the gas-phase reaction InMe3 + H2S → InMe2(SH) + CH4 / transition-state theory on PBE0-D3(BJ) (remark: not checked against measurements; the barrier from the reactants' complex may be much higher) / log10 of the pseudo-first-order rate constant in s⁻¹ at 100 Pa of co-reactant and 200 °C -0.3 / log10 of the pseudo-first-order rate constant in s⁻¹ at 100 Pa of co-reactant and 300 °C 0.2 / log10 of the pseudo-first-order rate constant in s⁻¹ at 100 Pa of co-reactant and 400 °C 0.6
the gas-phase reaction CrO2Cl2 + H2O → CrO2Cl(OH) + HCl / transition-state theory on CCSD(T)//PBE0-D3(BJ) (remark: not checked against measurements; the program warned about an electronic state; the barrier from the reactants' complex may be much higher) / log10 of the pseudo-first-order rate constant in s⁻¹ at 100 Pa of co-reactant and 200 °C -5.9 / log10 of the pseudo-first-order rate constant in s⁻¹ at 100 Pa of co-reactant and 300 °C -4.3 / log10 of the pseudo-first-order rate constant in s⁻¹ at 100 Pa of co-reactant and 400 °C -3.3
gas-phase reaction ZrMe4 + H2O → ZrMe3(OH) + CH4 / transition-state theory on r2SCAN-D4//PBE0-D3(BJ) (remark: not checked against measurements; the reactants first form a complex; the barrier from the reactants' complex may be much higher) / log10 of the pseudo-first-order rate constant in s⁻¹ at 100 Pa of co-reactant and 200 °C 5.3 / log10 of the pseudo-first-order rate constant in s⁻¹ at 100 Pa of co-reactant and 300 °C 4.9 / log10 of the pseudo-first-order rate constant in s⁻¹ at 100 Pa of co-reactant and 400 °C 4.7
the gas-phase reaction Co(acac)3 + H2 → CoH(acac)2 + Hacac, acac: acetylacetonato / transition-state theory on ωB97M(2)//PBE0-D3(BJ) (remark: not checked against measurements; oxidative addition wasn't searched) / log10 of the pseudo-first-order rate constant in s⁻¹ at 100 Pa of co-reactant and 200 °C -14.7 / log10 of the pseudo-first-order rate constant in s⁻¹ at 100 Pa of co-reactant and 300 °C -11.1 / log10 of the pseudo-first-order rate constant in s⁻¹ at 100 Pa of co-reactant and 400 °C -8.6
gas-phase reaction AlH3(NEtMe2) + H2O → AlH2(OH)(NEtMe2) + H2 / transition-state theory on ωB97M-V//PBE0-D3(BJ) (remark: not checked against measurements; the barrier from the reactants' complex may be much higher) / log10 of the pseudo-first-order rate constant in s⁻¹ at 100 Pa of co-reactant and 200 °C -1.7 / log10 of the pseudo-first-order rate constant in s⁻¹ at 100 Pa of co-reactant and 300 °C -1.0 / log10 of the pseudo-first-order rate constant in s⁻¹ at 100 Pa of co-reactant and 400 °C -0.5
gas-phase reaction MoOF4 + SiH4 → Mo(O)HF3 + SiH3F / transition-state theory on CCSD(T)//PBE0-D3(BJ) (remark: not checked against measurements) / log10 of the pseudo-first-order rate constant in s⁻¹ at 100 Pa of co-reactant and 200 °C -6.8 / log10 of the pseudo-first-order rate constant in s⁻¹ at 100 Pa of co-reactant and 300 °C -5.0 / log10 of the pseudo-first-order rate constant in s⁻¹ at 100 Pa of co-reactant and 400 °C -3.8
the gas-phase reaction TiCp2Cl2 + SiH4 → TiCp2HCl + SiH3Cl / transition-state theory on ωB97M-V//PBE0-D3(BJ) (remark: not checked against measurements) / log10 of the pseudo-first-order rate constant in s⁻¹ at 100 Pa of co-reactant and 200 °C -10.4 / log10 of the pseudo-first-order rate constant in s⁻¹ at 100 Pa of co-reactant and 300 °C -8.1 / log10 of the pseudo-first-order rate constant in s⁻¹ at 100 Pa of co-reactant and 400 °C -6.4
gas-phase reaction SiMeCl3 + H2O → SiMeCl2(OH) + HCl / transition-state theory on CCSD(T)//PBE0-D3(BJ) (remark: not checked against measurements; the barrier from the reactants' complex may be much higher) / log10 of the pseudo-first-order rate constant in s⁻¹ at 100 Pa of co-reactant and 200 °C -7.0 / log10 of the pseudo-first-order rate constant in s⁻¹ at 100 Pa of co-reactant and 300 °C -5.4 / log10 of the pseudo-first-order rate constant in s⁻¹ at 100 Pa of co-reactant and 400 °C -4.2
the gas-phase reaction SiEt4 + H2S → SiEt3(SH) + C2H6 / transition-state theory on ωB97M-V//PBE0-D3(BJ) (remark: not checked against measurements; the barrier from the reactants' complex may be much higher) / log10 of the pseudo-first-order rate constant in s⁻¹ at 100 Pa of co-reactant and 200 °C -20.6 / log10 of the pseudo-first-order rate constant in s⁻¹ at 100 Pa of co-reactant and 300 °C -16.5 / log10 of the pseudo-first-order rate constant in s⁻¹ at 100 Pa of co-reactant and 400 °C -13.6
gas-phase reaction ZrH4 + H2S → ZrH3(SH) + H2 / transition-state theory on r2SCAN-D4//PBE0-D3(BJ) (remark: not checked against measurements; the reactants first form a complex; the barrier from the reactants' complex may be much higher; at the collision or kT/h limit) / log10 of the pseudo-first-order rate constant in s⁻¹ at 100 Pa of co-reactant and 200 °C 6.9 / log10 of the pseudo-first-order rate constant in s⁻¹ at 100 Pa of co-reactant and 300 °C 6.8 / log10 of the pseudo-first-order rate constant in s⁻¹ at 100 Pa of co-reactant and 400 °C 6.8
the gas-phase reaction SiMe3(NHSiMe3) + NH3 → SiMe2(NH2)(NHSiMe3) + CH4 / transition-state theory on ωB97M-V//PBE0-D3(BJ) (remark: not checked against measurements; the barrier from the reactants' complex may be much higher) / log10 of the pseudo-first-order rate constant in s⁻¹ at 100 Pa of co-reactant and 200 °C -20.6 / log10 of the pseudo-first-order rate constant in s⁻¹ at 100 Pa of co-reactant and 300 °C -16.6 / log10 of the pseudo-first-order rate constant in s⁻¹ at 100 Pa of co-reactant and 400 °C -13.8
gas-phase reaction SiMe3(NMe2) + NH3 → SiMe3(NH2) + HNMe2 / transition-state theory on CCSD(T)//PBE0-D3(BJ) (remark: not checked against measurements; the barrier from the reactants' complex may be much higher) / log10 of the pseudo-first-order rate constant in s⁻¹ at 100 Pa of co-reactant and 200 °C -13.6 / log10 of the pseudo-first-order rate constant in s⁻¹ at 100 Pa of co-reactant and 300 °C -10.9 / log10 of the pseudo-first-order rate constant in s⁻¹ at 100 Pa of co-reactant and 400 °C -9.0
gas-phase reaction MoCp2H2 + NH3 → MoCp2H(NH2) + H2 / transition-state theory on ωB97M(2)//PBE0-D3(BJ) (remark: not checked against measurements; the barrier from the reactants' complex may be much higher) / log10 of the pseudo-first-order rate constant in s⁻¹ at 100 Pa of co-reactant and 200 °C -27.6 / log10 of the pseudo-first-order rate constant in s⁻¹ at 100 Pa of co-reactant and 300 °C -22.2 / log10 of the pseudo-first-order rate constant in s⁻¹ at 100 Pa of co-reactant and 400 °C -18.4
gas-phase reaction Ca(Me-amd)2 + H2O → Ca(OH)(Me-amd) + HMe-amd, Me-amd: N,N'-dimethylacetamidinato / transition-state theory on CCSD(T)//PBE0-D3(BJ) (remark: not checked against measurements; the saddle lies below the separated products; the reactants first form a complex; the barrier from the reactants' complex may be much higher) / log10 of the pseudo-first-order rate constant in s⁻¹ at 100 Pa of co-reactant and 200 °C 3.8 / log10 of the pseudo-first-order rate constant in s⁻¹ at 100 Pa of co-reactant and 300 °C 4.8 / log10 of the pseudo-first-order rate constant in s⁻¹ at 100 Pa of co-reactant and 400 °C 5.4
gas-phase reaction SiMe2(NMe2)2 + H2O → SiMe2(NMe2)(OH) + HNMe2 / transition-state theory on ωB97M(2)//PBE0-D3(BJ) (remark: not checked against measurements; the barrier from the reactants' complex may be much higher) / log10 of the pseudo-first-order rate constant in s⁻¹ at 100 Pa of co-reactant and 200 °C -7.8 / log10 of the pseudo-first-order rate constant in s⁻¹ at 100 Pa of co-reactant and 300 °C -6.1 / log10 of the pseudo-first-order rate constant in s⁻¹ at 100 Pa of co-reactant and 400 °C -4.9
gas-phase reaction SiMe(NMe2)3 + HF → SiMeF(NMe2)2 + HNMe2 / transition-state theory on ωB97M-V//PBE0-D3(BJ) (remark: not checked against measurements; the barrier from the reactants' complex may be much higher) / log10 of the pseudo-first-order rate constant in s⁻¹ at 100 Pa of co-reactant and 200 °C -0.3 / log10 of the pseudo-first-order rate constant in s⁻¹ at 100 Pa of co-reactant and 300 °C 0.1 / log10 of the pseudo-first-order rate constant in s⁻¹ at 100 Pa of co-reactant and 400 °C 0.4